First-principles data

We ran SevenNet-0 (machine-learned potential) on HfCo2PtSi4 (Pm) and found that its VRH shear modulus G is 42.95 GPa, its polycrystalline Young's modulus (Hill) is 118.2 GPa, its polycrystalline Poisson's ratio ν (Hill average) is 0.376, its polycrystalline longitudinal elastic wave velocity vl is 4.909 km/s, its polycrystalline transverse sound velocity is 2.186 km/s and its Debye temperature from elastic wave velocities is 305.1 K. When Ga2PAs (Pmn21) is calculated with r2SCAN, the VRH shear modulus G is 52.96 GPa, the polycrystalline Young's modulus (Hill) is 130.4 GPa, the polycrystalline Poisson's ratio ν (Hill average) is 0.231, the HV (empirical estimate) is 7.997 GPa and the polycrystalline longitudinal elastic wave velocity vl is 5.645 km/s.